| Formula | Symmetry | Theory | Remark | Compression modulus [GPa] |
|---|---|---|---|---|
| AuMn | Pm-3m, #221 | DFT (r2SCAN) | not the ground state | 128 |